With HSE06 hybrid DFT, we obtain for Ca on La's site next to Si on Al's site in rhombohedral LaAlO3 in R-3c a pairing energy (energy released on pairing) for p-type limit, EF = Ev of -0.10 eV, a pairing energy (energy released on pairing) for EF = Ev + Eg/2 of 0.15 eV and a pairing energy (energy released on pairing) for n-type limit, EF = Ec of 0.15 eV. Calculations on a gallium interstitial in GaZn2PN4 in I-4 with r²SCAN with HSE06 band edges yield an unpaired electron number in the q = -1 state of 0.00.